DFT results

Compound  Space group  System  Functional  Remark  z_max − z_min of the slab's atomic positions [Å]  Shortest interatomic distance [Å]
(110) H6 Ir1 K2 Na1 surface  Fm-3m  8.5 Å thick  HSE06  -  8.019  1.643
(11-20) Ba1 Bi1 H1 Mg1 surface  P3m1  12.0 Å thick  HSE06  -  11.76  1.798
FrK2H3  P-3m1  (11-20) surface, 8.3 Å film  HSE06  -  7.015  2.676
(100) Cs2 H4 Pd1 surface  P42/mnm  15.3 Å thick  HSE06  -  14.30  1.632
Na2HOBr  P21/m  (010) surface, 7.4 Å film  HSE06  -  7.129  0.957
(11-20) Au3 Ba1 Si1 surface  R3m  10.1 Å thick  r²SCAN  doubtful: the cells may differ in a second way, such as a distortion that only some of them made, so their differences needn't come from the stated change  9.978  2.372
(010) H1 O2 Tb1 surface  P21/m  3.6 Å thick  PBEsol  -  4.112  0.971
TaH2  Fm-3m  (111) surface, 10.4 Å film  r²SCAN  -  9.329  1.871